Computed values

SG4 gives MoIr3Al2 (P4/mmm) a bulk modulus of 281 GPa.

EAM (force field) gives TaPtNi2 (P4/mmm, no. 123) a lowest optical phonon at the zone centre (negative if imaginary) of 107.2 cm⁻¹.

PET-OMat-S (machine-learned potential) predicts that Mn2Rh3Bi (P-3m1) has a formation energy of -0.10 eV/atom.

r2SCAN meta-GGA predicts that Hg7S2Te5 (R3m, no. 160) has a volume of 32.8 Å³/atom.